{"formula": "antifluorite K₂Te(110) grown on cubic KMnF₃(110)", "xc": "r²SCAN+rVV10", "work of interfacial separation [J/m²]": 0.666, "shortest nearest-neighbour distance across the interface [Å]": 2.66, "interface dipole [eV]": -0.684}
{"formula": "cubic Li₂S(110) deposited on cubic GaAs(110)", "xc": "r²SCAN+rVV10 with HSE06 band edges", "VBM of Li₂S relative to GaAs [eV]": -2.28, "CBM of Li₂S relative to GaAs [eV]": 0.738}
{"formula": "rhombohedral Y₂C(0001) grown on hexagonal Tm(0001)", "xc": "r²SCAN+rVV10", "work of interfacial separation [J/m²]": 2.26, "shortest nearest-neighbour distance across the interface [Å]": 3.79, "Φ(Y₂C) − Φ(Tm) [eV]": 0.671}
{"formula": "Fm-3m HgF2(111) on R-3c Al2O3(0001)", "xc": "r²SCAN+rVV10", "work of interfacial separation [J/m²]": 1.62, "shortest nearest-neighbour distance across the interface [Å]": 1.73, "interface dipole [eV]": 0.517}
{"formula": "weberite-type Y₃TaO₇", "sg": "C222₁", "xc": "DFT (r2SCAN)", "crystal density [g cm⁻³]": 6.35, "E_hull (compound itself excluded from the hull) [meV atom⁻¹]": -12, "cohesive energy [eV atom⁻¹]": 7.37}
{"formula": "V(110) on a SrHfO₃(001) substrate", "xc": "r²SCAN+rVV10", "interface spacing [Å]": 1.39}
{"formula": "Ti₃WB₄", "sg": "Pmmm", "xc": "DFT (r2SCAN)", "net magnetization [Bohr magnetons per atom]": 0.00}
{"formula": "P42/mnm ZnF2(100) on Pnnm OsSb2(110)", "xc": "r²SCAN+rVV10", "work of interfacial separation [J/m²]": 0.714, "shortest nearest-neighbour distance across the interface [Å]": 2.08, "interface dipole [eV]": 1.44}